Simulation summary

Within DFT-r2SCAN, Ag2SiO3 (space group P212121) is found to have a frequency of the highest polar LO mode of 1032 1/cm.